First-principles data

With LDA, we obtain for BeCd4Zn3S8 (space group Pm) a calculated E$_{gap}$ of 1.48 eV.